TiGeO$_{4}$ (#14) by DFT-r2SCAN → energy of formation -2.6 eV per atom
RbKN$_{4}$ (#12) by DFT-PBEsol → bulk modulus 22 GPa